DFT results

TiVCo2Si2 (Pmn21), +0.75% biaxial strain in the (001) plane | PBE | volume 12.6 Å^3/atom